Simulation summary

r2SCAN run on UCoP2 (P4/nmm) finished: density = 9.26 g cm⁻³, energy above the lowest-energy combination of other phases = 75 meV/atom, E_coh = 5.12 eV atom⁻¹, electronic DOS g(EF) = 0.60 per eV per atom
r2SCAN+U+rVV10 run on Fe2TiCl6 (C2/m) finished: mean atomic volume = 22.0 A^3/atom
r2SCAN run on YbB6 (Pm-3m) finished: computed band gap = 0.00 eV; vs experiment: band gap = 0.3 eV (approximate, B 2p to Yb 5d)
r2SCAN run on IrBr2F4 (C2/m) finished: largest atomic magnetic moment = 0.77 Bohr magnetons, net magnetization = 0.00 T, magnitude of the spin polarization at the Fermi level = 0.0 %, FM stabilisation energy against the most favourable competing order = -5 meV per magnetic atom
r2SCAN run on LiNi2Si2 (I4/mmm) finished: computed band gap = 0.00 eV
r2SCAN+rVV10 run on FeAsTe (P21/c) finished: net magnetization = 0.00 Bohr magnetons per atom
HSE06 run on KTaWN4 (I-4) finished: computed lowest direct bandgap = 2.98 eV
HSE06 run on Hg3ZnTe2Cl4 (P63mc) finished: computed lowest direct bandgap = 4.02 eV
r2SCAN+rVV10 run on MgFeP (P4/nmm) finished: density = 4.20 g cm⁻³, E_coh = 3.96 eV atom⁻¹, electronic DOS g(EF) = 0.035 per eV per atom
PBE run on GdLu2ScO6 (P-1) finished: density = 7.64 g cm⁻³, energy above the lowest-energy combination of other phases = 5 meV/atom, E_coh = 7.00 eV atom⁻¹
HSE06 run on Ba2CeZrO6 (C2/m) finished: computed lowest direct bandgap = 4.25 eV
r2SCAN run on LiAlS2 (F-43m) finished: E_form = -1.29 eV atom⁻¹
HSE06 run on MgAu2O4 (I41/amd) finished: computed lowest direct bandgap = 3.43 eV
r2SCAN run on ThCr2Si2-type SrCo2P2 (I4/mmm) (remark: the magnetic order is undecided) finished: largest atomic magnetic moment = 0.57 Bohr magnetons, net magnetization = 0.16 T, magnitude of the spin polarization at the Fermi level = 29 %, FM stabilisation energy against the most favourable competing order = 3 meV per magnetic atom
r2SCAN run on CuZnBS3 (C222) finished: net magnetization = 0.00 Bohr magnetons per atom
r2SCAN run on KNb(BO3)2 (R-3m) finished: density = 3.30 g cm⁻³, energy above the lowest-energy combination of other phases = 22 meV/atom, E_coh = 6.35 eV atom⁻¹